{"compound": "CNC(CH₂)NC adsorbed on the Ru(0001) surface precovered with 3.9 × 10^14 CN/cm²", "system": "1.02 nm² cell", "method": "rev-vdW-DF2", "remark": "the layer rearranges into a higher form than its reference, and a lower one may exist", "shortest interfacial C–Ru bond, adsorbate C to surface Ru [Å]": 1.99, "shortest interfacial N–Ru bond, adsorbate N to surface Ru [Å]": 2.15, "largest C-N bond length inside the adsorbate [Å]": 1.40, "d(C–C) in the adsorbate [Å]": 1.45, "r(C–H) within the adsorbate [Å]": 1.09}